Calculated properties

Task: estimate the MS1 result for Nb$_{4}$C$_{3}$ [No. 139] (remark: doubtful: it includes the strain energy of another functional's geometry).
Answer: formation enthalpy -0.51 eV per atom